First-principles data

Compound, System, Theory, Remark, Minimum bond distance r_min(Al–Ru) [Å], d_max(Al–Ru) [Å], Minimum Al–Al bond length [Å], Longest Al–Al bond length [Å], min. Al-C bond length (C in adsorbate) [Å], Distance from Al to its farthest bonded C neighbour in the adsorbate [Å]
"bare, unpassivated (110) RuAl", "surface Al atom (bonded to 6 Ru and 4 Al, and to 2 C and Co of the adsorbate; 0.2 Å below the adsorbate-free surface's top heavy atom) beside intact adsorbed dicobalt hexacarbonyl tert-butylacetylene, 1.00 nm⁻² coverage", r²SCAN+rVV10, "partly dissociated, with a bond stretched by over 18%; at best metastable, as a reacted form is lower", 2.45, 2.71, 2.84, 3.01, 2.26, 2.37